Simulation summary

## AlN, Ru on the Al site, charge 0, spin 1/2, about C1 symmetry, nucleus: Ru with 4 N at 2.01 to 2.10 Å, part of the defect and with the most spin
HSE06 results
remark: transition-metal guests' couplings missed their lab check; the orbital term is left out, and may be large
smallest-magnitude principal value of the ¹⁰¹Ru hyperfine tensor: 2.61 MHz
A(¹⁰¹Ru) principal component of intermediate magnitude: 45.7 MHz
¹⁰¹Ru A-tensor eigenvalue with the largest absolute value: 110 MHz
A_iso,cp(¹⁰¹Ru): 17.4 MHz